Simulation summary

| Crystal | System | Theory | Remark | In 3d5/2 binding energy (referenced to the vacuum level of the adsorbate-free surface, calibrated to one measured line) [eV] |
|---|---|---|---|---|
| bare amorphous InGaZnO₄ substrate | surface In atom (bonded to 4 O, and to N of the adsorbate; 1.0 Å below the adsorbate-free surface's top heavy atom) beside intact adsorbed In(NMe2)3, coverage 0.86 per nm² | HSE06 ΔSCF on r2SCAN+rVV10 geometries | its lab check passed, but had no case like this; one small patch, and a learned potential made the glass; its calibration, in a metal, may not carry over | 450.32 |